Calculated properties

crystal	case	functional	remark	log10 of the rate constant in cm³ molecule⁻¹ s⁻¹ (100 °C, high-pressure limit)	log10 of the rate constant in cm³ molecule⁻¹ s⁻¹ (200 °C, high-pressure limit)	log10 of the rate constant in cm³ molecule⁻¹ s⁻¹ (300 °C, high-pressure limit)	log10 of the rate constant in cm³ molecule⁻¹ s⁻¹ (400 °C, high-pressure limit)
gas-phase ligand exchange Al(CH3CH(CH3)O)(CH3)2 + GeH4 → AlH(CH3)2 + GeH3OCH(CH3)2	-	transition-state theory with Eckart tunneling on PW6B95-D3(BJ)//ωB97X-D3(BJ)	not checked against measurements; in ωB97M-V at 300 °C it's limited by the products' separation, so only an upper bound	-25.4	-21.7	-19.3	-18.0
the gas-phase protolysis NbF5 + CH3CH2OH → Nb(CH3CH2O)F4 + HF	-	transition-state theory with Eckart tunneling on r2SCAN-D4//ωB97X-D3(BJ)	the same calculation in ωB97M-V missed its lab check on rates; overstated, as the saddle lies below the reactants	-12.9	-13.3	-13.5	-13.6
gas-phase formation of Sc(SiCl3)Br2 and SiBrCl3 from ScBr3 and Si2Cl6 by silylation	-	transition-state theory with Eckart tunneling on PW6B95-D3(BJ)//ωB97X-D3(BJ)	not checked against measurements	-23.5	-21.9	-20.8	-20.0
gas-phase protolysis MgCp2 + N2H4 → Mg(NH2NH)Cp + CpH	-	transition-state theory with Eckart tunneling on r2SCAN-D4//ωB97X-D3(BJ)	the same calculation in ωB97M-V missed its lab check on rates	-21.2	-19.6	-18.5	-17.7
the gas-phase reaction Al(CH3CH(CH3)O)(CH3)2 + SiCl(OSiH3)3 → Al(CH3)2Cl + Si(OSiH3)3(OCH(CH3)2)	second reactant: a molecular model of a chloride; surface modeled: silica	transition-state theory with Eckart tunneling on r2SCAN-D4//ωB97X-D3(BJ)	not checked against measurements; overstated, as the saddle lies below the reactants	-15.3	-15.8	-16.1	-16.3
vapor-phase SiHCl insertion into a bond of MoO2Br2 producing MoO2(SiHBrCl)Br	-	transition-state theory with Eckart tunneling on CCSD(T)//ωB97X-D3(BJ)	the same calculation in ωB97M-V missed its lab check on rates; in ωB97M-V at 300 °C it's limited by collisions, so only an upper bound; overstated, as the saddle lies below the reactants; may be far slower at low pressure; its basis overbinds saddles with such heavy atoms, so the barrier is probably too low	-9.5	-9.5	-9.4	-9.4
gas-phase protolysis Ta((CH3)3CN)(N(CH3)2)3 + H2O2 → Ta((CH3)3CN)(N(CH3)2)2(OOH) + HN(CH3)2	-	transition-state theory with Eckart tunneling on r2SCAN-D4//ωB97X-D3(BJ)	the same calculation in ωB97M-V missed its lab check on rates; part of the path wasn't followed, so the barrier may be higher; overstated, as the saddle lies below the reactants	-9.6	-10.5	-11.2	-11.7
gas-phase conversion of BBr2I to BBrI2 via protonolysis by HI with release of HBr	-	transition-state theory with Eckart tunneling on r2SCAN-D4//ωB97X-D3(BJ)	the same calculation in ωB97M-V missed its lab check on rates	-23.8	-21.6	-20.1	-19.0
gas-phase conversion of SiH2I2 to SiH2IOCH(CH3)2 via protonolysis by CH3CH(CH3)OH with release of HI	-	transition-state theory with Eckart tunneling on PBE0-D3(BJ)//ωB97X-D3(BJ)	the same calculation in ωB97M-V missed its lab check on rates	-17.6	-17.2	-16.9	-16.7
gas-phase protolysis Ni(dmap)2 + N2H4 → Ni(NH2NH)(dmap) + Hdmap	Hdmap: 1-dimethylamino-2-propanol, dmap: 1-dimethylamino-2-propoxide	transition-state theory with Eckart tunneling on PW6B95-D3(BJ)//ωB97X-D3(BJ)	the same calculation in ωB97M-V missed its lab check on rates; spin-contaminated; part of the path wasn't followed, so the barrier may be higher	-23.6	-21.6	-20.3	-19.3
Ni(tmeda)Cl2 + F → Ni(CH3N(CH3)CH2CHN(CH3)CH3)Cl2 + HF in the gas phase	tmeda: tetramethylethylenediamine	transition-state theory with Eckart tunneling on PW6B95-D3(BJ)//ωB97X-D3(BJ)	not checked against measurements; in ωB97M-V at 300 °C it's limited by collisions, so only an upper bound; spin-contaminated; part of the path wasn't followed, so the barrier may be higher; overstated, as the saddle lies below the reactants	-9.3	-9.2	-9.2	-9.2
gas-phase abstraction Ru(PhEt)(chd) + F → Ru(cyclo[CH2CHCHCHCHCH])(PhEt) + HF	PhEt: ethylbenzene, chd: 1,3-cyclohexadiene	transition-state theory with Eckart tunneling on PW6B95-D3(BJ)//ωB97X-D3(BJ)	not checked against measurements; in ωB97M-V at 300 °C it's limited by collisions, so only an upper bound; overstated, as the saddle lies below the reactants	-9.3	-9.2	-9.2	-9.2